Formula & Space group & System & Theory & Total energy per atom referenced to zero strain [meV/atom] & avg. in-plane stress (+ = tension) [GPa] \\
\hline
Ti3Cu & Pm-3m & ε_biax = +1% in the (110) plane & EAM (force field) & 1.873 & 1.817 \\